Simulation summary

When Tl2MnF6 (P-3m1, no. 164) is calculated with GGA-PBEsol, the C33 is 32.23 GPa, the C44 is 6.17 GPa, the max. atomic spin moment m_s is 2.482 μB, the Poisson's ratio ν_H in the Hill approximation is 0.367, the longitudinal sound speed in the polycrystalline material is 2.373 km s⁻¹ and the polycrystalline transverse sound velocity is 1.088 km s⁻¹.
When KLaZr2O6 (P4/mmm, no. 123) is calculated with r²SCAN, the C33 is 348.8 GPa, the C44 is 71.92 GPa, the Poisson's ratio ν_H in the Hill approximation is 0.275, the longitudinal sound speed in the polycrystalline material is 7.331 km s⁻¹, the polycrystalline transverse sound velocity is 4.082 km s⁻¹ and the Θ_D (elastic) is 560.0 K.